Calculated properties

Formula  Symmetry  System  Theory  Remark  Surface energy per unit area [J/m²]
Tl2WCl4Br2  C2/m  (001) surface, 11.4 Å film  r2SCAN meta-GGA  -  0.08
AlB2-type BaGa2  P6/mmm  (11-20) surface, 17.5 Å film  PET-OMAD-S (machine-learned potential)  -  0.70
(100)-oriented V5Ru2 surface  C2/m, #12  4.6 Å thick  r²SCAN+SOC  doubtful: it includes the strain energy of another functional's geometry  3.38
(101)-oriented Nb2Co surface  I4/mcm, #140  5.7 Å thick  PET-OMat-S (machine-learned potential)  -  2.35
(010)-oriented Ca3Rh surface  Pnma, #62  9.3 Å thick  SevenNet-l3i5 (machine-learned potential)  -  0.23
(10-10)-oriented Pd5Zn surface  P-62m, #189  16.3 Å thick  DFT (PBEsol)  -  1.97
(100)-oriented Rb2MgHF3 surface  Immm, #71  4.0 Å thick  SevenNet-0 (machine-learned potential)  -  0.27
Fe4Co5  I4/mmm  (110) surface, 11.9 Å film  EAM (force field)  -  1.84